First-principles data

| formula | symmetry | system | method | remark | result |
|---|---|---|---|---|---|
| GeSi₈C₃ | #25 | neutral silicon monovacancy (site 2 of 5), 48-atom cell, chemical potentials of the pure elements | GGA-PBEsol | - | formation energy E_f 0.68 eV |
| Sc₆RuTe₂ | #157 | hafnium-for-scandium substitution (11-fold site), 1 in every 18 substituted | r²SCAN+SOC | doubtful: it includes the strain energy of another functional's geometry | substitutional energy 0.78 eV |
| Ca₂Rh₃Zn | #166 | neutral calcium-on-zinc antisite, 24 atoms/cell | HLE17 | - | density of states within about 0.4 eV of the Fermi energy 0.589 states/eV per atom |
| La₃CSb | #194 | (101̄0) surface plane, 12.1-Å-thick slab | PET-MAD-S 1.6 (machine-learned potential) | - | surface energy σ 0.50 J/m2 |
| Mg₂CdHgTe₂Se₂ | #1 | - | PET-OMAD-S (machine-learned potential) | - | Voigt–Reuss–Hill shear modulus 12.02 GPa; Hill-averaged Young's modulus 32.91 GPa; maximum phonon frequency at Γ (simulation cell) 279.8 1/cm; ΔE_mix vs. I4̄ Mg₂CdHgTe₄ and I4̄ Mg₂CdHgSe₄ 5.931 meV/atom; Poisson's ratio (Voigt–Reuss–Hill average) 0.369; vL (polycrystal) 3.311 km/s |
| Ga7AlSe5S3 | P3m1 | neutral S-on-Se antisite (site 5 of 5), 48-atom cell, from the pure elements | LDA | doubtful: it includes the strain energy of another functional's geometry | formation energy E_f -0.33 eV |
| MoCS | #36 | chlorine-for-sulfur substitution, 1 in every 12 substituted | GGA-PBEsol | - | substitutional energy 2.31 eV |
| Zr₃Ti₂Ir₃ | #193 | - | HSE06 | - | density of states within about 0.4 eV of the Fermi energy 0.772 states/eV per atom |
| Sc₃Pd₂Al₄ | #174 | - | optB88-vdW | doubtful: it includes the strain energy of another functional's geometry | formation enthalpy -0.78 eV atom⁻¹ |
| CrB-type YGe | #63 | (110) surface plane, 15.8-Å-thick slab | rev-vdW-DF2 | doubtful: it includes the strain energy of another functional's geometry | surface energy σ 1.71 J/m2 |
| OsHCl₆ | #12 | technetium-for-osmium substitution, 1 in every 4 substituted | HSE06 | doubtful | computed largest gap near EF 0.979 eV |
| sodium copper trifluoride | #62 | - | HSE06 | doubtful: two programs disagree under PBEsol | total magnetic moment per atom 0.20 Bohr magnetons per atom |
| Ti₂Cr₂CN₃ | #166 | (112̄0) surface plane, 7.4-Å-thick slab | r²SCAN | - | computed bandgap 0.00 eV |
| ScTe4 | P4/mcc | (101) surface, 9.7 Å film | GGA-PBEsol | - | electron affinity 4.68 eV |
| Ba₂NbN₃ | #15 | (001) surface plane, 19.7-Å-thick slab | HSE06 | - | computed bandgap 2.78 eV |
| SrMg₂Rh | #160 | (112̄0) surface plane, 11.5-Å-thick slab | HISS | - | computed bandgap 0.00 eV |